Calculated properties

Formula & Case & Functional & Remark & ⁶⁷Zn quadrupolar coupling constant C_Q [MHz] \\
\hline
InGaZnO4 with an amorphous structure & Zn atom (bonded to 3 O; to 4 O without the defect; 2.11 Å from the defect) at an O vacancy (charge 0; the missing O was bonded to 2 Ga and 1 Zn; nearest metals Ga at 1.1 Å, Zn at 2.1 Å, Ga at 2.8 Å, Ga at 3.0 Å and Ga at 3.2 Å) & LAK on r²SCAN geometries & such values missed their lab check; a learned potential made the glass & 55.3 \\